DFT results

Compound & Space group & System & Theory & Result \\
\hline
BaLi₄P₄Sr₃ & C2/m, monoclinic & - & DFT-PBEsol & Hill shear modulus 36.17 GPa; modulus of elasticity (Hill average) 86.11 GPa; highest Γ-point phonon frequency of the simulation cell 419.1 cm^-1; mixing energy relative to LiBaP and LiSrP in the P63/mmc structure 4.885 meV per atom; Poisson's ratio from the Hill-averaged bulk and shear moduli 0.190; isotropic aggregate VP 5.261 km s⁻¹ \\
CCr₂LaSi₂ & P4/mmm, tetragonal & -0.5% uniaxial strain along [001] & DFT-PBEsol & V/N 14 Å3/atom \\
tetragonal MnN & - & +3% uniaxial strain along [110] & MACE-MPA-0 (machine-learned potential) & V/N 9 Å3/atom \\
Ca₃Cd₂ & P3̄m1, trigonal & - & PET-MAD-S 1.6 (machine-learned potential) & lowest zone-centre optic mode frequency (negative when imaginary) 72.36 cm^-1 \\